Computed values

With MPB, on r²SCAN+rVV10 with the gap of HSE06, we obtain for BaSnS$_{3}$ in Pnma a shortest wavelength at which a waveguide's dispersion is anomalous of 831 nm. Calculations on Li$_{3}$MoN$_{3}$ in Cmc2$_{1}$ with MPB, on r²SCAN with the gap of HSE06 yield a shortest wavelength at which a waveguide's dispersion is anomalous of 756 nm. With MPB, on r²SCAN with the gap of HSE06, we obtain for Pb$_{3}$TiO$_{5}$ in Pmmn a shortest wavelength at which a waveguide's dispersion is anomalous of 715 nm. With MPB, on r²SCAN with the gap of HSE06, we obtain for chalcopyrite CaGeN$_{2}$ a shortest wavelength at which a waveguide's dispersion is anomalous of 587 nm.